First-principles data

Formula & System & Theory & Remark & Result \\
\hline
surface of amorphous InGaZnO$_4$, initially bare, with 6.0 HCl per nm² added & recoil ejection of Cl from the surface, 1.16 nm² slab at 0 K, Cl launched at 5.093 eV along the outward normal from 0.59 Å below the top atom, 1 bond to substrate Zn, single run & r2SCAN molecular dynamics & a learned potential made the glass & restoring force on Cl at 101.8 fs 0.24 eV/Å \\
Cl/Al(110) at a coverage of 4.4 atoms/nm² & recoil ejection of Cl from the surface, PKA: outermost Cl with 1 Cl–Al bond to the surface, E$_{PKA}$ = 4.973 eV, direction: outward normal, cell: 0.90 nm², temperature: 0 K, one trajectory & r2SCAN molecular dynamics & - & restoring force on Cl at 116.24 fs 0.28 eV/Å \\